The (111) surface of Ba2Cu2O3 (C2/m) (ending in O over Cu, from the bulk band edges) was studied in r2SCAN, where its conduction band minimum below the vacuum level equals 1.6 eV. Within HSE06, the (10-1) face of CuPt2S4 (P2/m) (Cu termination above 2 S, from the bulk band edges) is found to have a conduction band minimum below the vacuum level of 5.2 eV. The (001) surface of SrGa2As2 (P2/m) (ending in Ga over As, from the bulk band edges) was studied in HSE06, where its conduction band minimum below the vacuum level equals 3.1 eV. Within r2SCAN, the (0001) face of BaSr2V2O8 (R-3m) (Sr termination above 3 O, from the bulk band edges) is found to have a conduction band minimum below the vacuum level of 1.0 eV. Within r2SCAN+U, the (110) surface of CoSO4 (Cmcm) (ending in O over S and 2 O, from the bulk band edges) is found to have a conduction band minimum below the vacuum level of 6.1 eV. The (101) face of Sr2Ti2As2OF2 (I4/mmm) (F termination above Sr, from the bulk band edges) was studied in r2SCAN, where its conduction band minimum below the vacuum level equals 2.1 eV. Within r2SCAN, the (201) face of ordered Ba0.25Sr0.75O (Cmmm) (BaSr3O4 termination above BaSr3O4, from the bulk band edges) is found to have a conduction band minimum below the vacuum level of 0.5 eV. The (10-10) surface of AlRhO3 (P63/mmc) (ending in AlO2 over Rh2O2, from the bulk band edges) was studied in r2SCAN, where its conduction band minimum below the vacuum level equals 3.2 eV.